Formula	Space group	Functional	Remark	Result
Cs3Ga2Mo3Te7	C2/m	r²SCAN+rVV10	-	density 5.48 g/cm³; energy above competing phases 62 meV/atom; cohesive energy 3.63 eV/atom; states at Fermi level 0.08 per eV per atom
Ga33O47	Pm, No. 6	r²SCAN	-	mean surface energy of the equilibrium shape 1.06 J/m²; share of the equilibrium shape on its main form of face 53 %; flatness of the equilibrium shape 2.17; elongation of the equilibrium shape 1.09; sphericity of the equilibrium shape 0.79; formation energy of a 5 nm particle -1.909 eV per atom
Yb2Hf3O8	P-1, No. 2	HSE06	-	energy of formation -3.40 eV per atom
Mn3O2(TeO3)2	C2/c	r²SCAN+U+rVV10	the magnetic order is undecided	net moment 0.23 μB per atom